First-principles data

- tetragonal Ga2PBi (I-42d), (110) face, film thickness 4.2 Å: hybrid DFT (HSE06) E_vac − E_CBM 3.35 eV
- Ga3Al2As4Sb (Cm), (010) surface, 6.1 Å film: hybrid DFT (HSE06) E_vac − E_CBM 4.70 eV
- rhombohedral MgCd2HgTe4 (R3m), (11-20) face, film thickness 4.6 Å: DFT (PBEsol) E_vac − E_CBM 3.43 eV
- PdSeICl (P-1), sheet, 1 layer: hybrid DFT (HSE06) E_vac − E_CBM 4.40 eV